compound	symmetry	system	method	remark	result
cubic CsCdCl3	Pm-3m	+3% biaxial strain in the (001) plane	PET-OMAD-S+D3(BJ) (machine-learned potential)	-	energy relative to the unstrained cell 11.29 meV/atom; mean in-plane stress, positive in tension 2.030 GPa
BiSb3SeTe5	Cm	-3% biaxial strain in the (001) plane, other dimensions held	PET-MAD-S 1.6+D3(BJ) (machine-learned potential)	-	energy relative to the unstrained cell 16.54 meV/atom; mean in-plane stress, positive in tension -2.907 GPa
Zr₂PbSrO₆	Pmm2	-3.6% uniaxial strain along [010], other dimensions held	GGA-PBE	-	energy relative to the unstrained cell 15.89 meV/atom; uniaxial stress, positive in tension -9.415 GPa
GaInZnTe₄	C2	+3% biaxial strain in the (001) plane	PET-OMat-S (machine-learned potential)	-	energy relative to the unstrained cell 11.06 meV/atom; mean in-plane stress, positive in tension 1.659 GPa
ZnMg₂O₃	P3̄m1	-3.6% uniaxial strain along [0001], other dimensions held	rigid-ion Morse (force field)	-	energy relative to the unstrained cell 12.72 meV/atom; uniaxial stress, positive in tension -12.28 GPa
Sr2HfSnO6	C2/m	+2% biaxial strain in the (001) plane, other dimensions held	GGA-PBE	-	energy relative to the unstrained cell 11.21 meV/atom; mean in-plane stress, positive in tension 6.253 GPa
Ga3PAsSb	P3m1	-1.5% biaxial strain in the (0001) plane	PET-OMat-S (machine-learned potential)	-	energy relative to the unstrained cell 4.554 meV/atom; mean in-plane stress, positive in tension -2.011 GPa
Mg₃F₂Br₄	I4/mmm	+1.2% biaxial strain in the (001) plane	PET-MAD-S 1.6 (machine-learned potential)	-	energy relative to the unstrained cell 1.393 meV/atom; mean in-plane stress, positive in tension 0.712 GPa
Y₂InScO₆	R3	-3% biaxial strain in the (10-10) plane, other dimensions held	PET-OMat-S (machine-learned potential)	-	energy relative to the unstrained cell 24.63 meV/atom; mean in-plane stress, positive in tension -10.27 GPa
cubic BP	-	-4.5% biaxial strain in the (111) plane, other dimensions held	r2SCAN meta-GGA	-	energy relative to the unstrained cell 78.95 meV/atom; mean in-plane stress, positive in tension -25.92 GPa
Fe₂Si₃	P4̄c2	+2.25% biaxial strain in the (001) plane	GGA-PBEsol	doubtful	energy relative to the unstrained cell 14.65 meV/atom
Ti₂LaKO₆	Amm2	+1% biaxial strain in the (001) plane	PET-MAD-S 1.6 (machine-learned potential)	-	energy relative to the unstrained cell 2.605 meV/atom; mean in-plane stress, positive in tension 3.433 GPa
ZnMgSe₂	P6₃mc	+3.6% biaxial strain in the (0001) plane, other dimensions held	GGA-PBE	-	energy relative to the unstrained cell 21.45 meV/atom; mean in-plane stress, positive in tension 3.574 GPa
wurtzite GaSb	-	-2.4% uniaxial strain along [11-20]	GGA-PBEsol	-	energy relative to the unstrained cell 4.575 meV/atom; uniaxial stress, positive in tension -2.130 GPa
InSc₂Y₃N₆	Cm	+2% biaxial strain in the (001) plane, other dimensions held	GGA-PBEsol	-	energy relative to the unstrained cell 13.24 meV/atom; mean in-plane stress, positive in tension 7.998 GPa
AlCrW₂N₂	P4mm	-1.5% biaxial strain in the (001) plane, other dimensions held	SevenNet-0 (machine-learned potential)	doubtful: it relaxed to a cell whose proportions differ from the given one's by over 8%	energy relative to the unstrained cell 15.12 meV/atom; mean in-plane stress, positive in tension -15.41 GPa
NbW2Mo	P2/m	+2% biaxial strain in the (001) plane, other dimensions held	SevenNet-0 (machine-learned potential)	-	energy relative to the unstrained cell 21.97 meV/atom; mean in-plane stress, positive in tension 10.10 GPa
SnSi₇C₄Ge₄	P3m1	+1.6% biaxial strain in the (0001) plane, other dimensions held	GGA-PBEsol	doubtful	energy relative to the unstrained cell 5.489 meV/atom
Nb₂Ta₂HfN₅	I4mm	-0.75% biaxial strain in the (001) plane	SevenNet-0 (machine-learned potential)	-	energy relative to the unstrained cell 2.122 meV/atom; mean in-plane stress, positive in tension -4.148 GPa
CuInGeSe4	I-4	-2% biaxial strain in the (001) plane	AM05	-	energy relative to the unstrained cell 2.386 meV/atom; mean in-plane stress, positive in tension -0.752 GPa
2H-Ge	-	+1.2% biaxial strain in the (0001) plane	Tersoff (force field)	-	energy relative to the unstrained cell 3.656 meV/atom; mean in-plane stress, positive in tension 2.113 GPa
TaVSe5	Pm	-1% biaxial strain in the (001) plane	PET-OMat-S+D3(BJ) (machine-learned potential)	-	energy relative to the unstrained cell 0.709 meV/atom; mean in-plane stress, positive in tension -0.428 GPa
Mo2SSeTe2	P3m1	+2% biaxial strain in the (0001) plane	rev-vdW-DF2	-	energy relative to the unstrained cell 10.30 meV/atom; mean in-plane stress, positive in tension 3.502 GPa
L10 PtPd	P4/mmm	-0.5% biaxial strain in the (001) plane	EAM (force field)	-	energy relative to the unstrained cell 0.500 meV/atom; mean in-plane stress, positive in tension -1.079 GPa